HISS+SOC predicts that Zn3CdTeSSe2 (space group Amm2) has a calculated band gap of 1.2 eV.
PBE0 predicts that BSi2As (space group I-42d) has a calculated band gap of 1.3 eV.
HSE06 predicts that InKC2O6 (space group R-3) ((0001) biaxial strain, ε∥ = +1.6%, ε⊥ = 0) has a calculated band gap of 5.2 eV.
r²SCAN+SOC predicts that Ti4C3 (space group C2/m) (on the lattice of V4C3) has a calculated band gap of 0.0 eV.
HISS gives VP4 (space group C2/c) a calculated band gap of 0.0 eV.
HSE06 predicts that AlZrSe (space group P4/nmm) has a calculated band gap of 0.0 eV.
PBEsol gives Zn2KRbAs2 (space group P-3m1) a calculated band gap of 0.3 eV.
HSE06 gives Zn2PbO4 (space group Cmmm) a calculated band gap of 1.5 eV.
LDA gives Mo4TaHf (space group Cmmm) a calculated band gap of 0.0 eV.
WC predicts that CuPtRhNb (space group I-4m2) has a calculated band gap of 0.0 eV.
HSE06 predicts that CdAu2GeSe2Te2 (space group C2) has a calculated band gap of 0.8 eV.
optB88-vdW predicts that AlCuMg (space group Imma) (20 GPa) has a calculated band gap of 0.0 eV.
HSEsol gives CuLa2 (space group R-3m) a calculated band gap of 0.0 eV.
TPSS predicts that Sr2LiNSe (space group P4/mmm) (using the LiSr2NTe cell parameters) has a calculated band gap of 0.3 eV.
B3PW91 predicts that cubic perovskite caesium calcium chloride (space group Pm-3m) has a calculated band gap of 7.1 eV.
vdW-DF3-opt1 predicts that Hg3S2Se (space group Imm2) has a calculated band gap of 0.0 eV.
r²SCAN gives Cs2Mg3SiAs4 (space group C222) a calculated band gap of 1.5 eV.
HSE06 predicts that RuMo3N4 (space group P-3m1) has a calculated band gap of 0.0 eV.
PBEsol predicts that Pb4ZnSe2Te3 (space group R3m) has a calculated band gap of 0.2 eV.
LDA gives Y2SiBr2 (space group R-3m) a calculated band gap of 0.0 eV.
HSE06 predicts that Li3PSe4 (space group P-43m) has a calculated band gap of 3.2 eV.
HSE12 gives Sn2Ti3S5Se5 (space group P3m1) (2 GPa) (remark: doubtful) a calculated band gap of 0.4 eV.
DD-r²SCANH gives InTlCl3 (space group R3) (+0.75% isotropic strain within the (0001) plane) a calculated band gap of 3.7 eV.
SCAN0 predicts that KCN (space group Pmmn) (+2.25% shear strain between [001] and [100]) has a calculated band gap of 8.0 eV.